## Tl₂MnCrBr₆ (I4/m, #87)
r2SCAN+U+rVV10 results
electron density-of-states effective mass: 2.5 m_e
effective conduction band density of states (300 K): 1e+20 per cm³
gap to the next-higher conduction band in the same spin channel: 1.37 eV
mh*: 2.2 m_e
density of states effective mass of holes: 3.0 m_e
VB effective density of states at room temperature: 1.3e+20 per cm³